{"compound": "Bi2S3Sb2Te3", "space_group": "Cm, No. 8", "method": "PBE+D3(BJ)", "lattice constant a [Å]": 7.163, "lattice constant b [Å]": 4.136, "lattice constant c [Å]": 19.17}